Calculated properties

crystal & symmetry & functional & E_B of the lowest-lying direct exciton [eV] & energy of the first bright exciton [eV] \\
\hline
AuRbSe₂O₈ & #2 & HSE06+BSE & 2.439 & 2.808 \\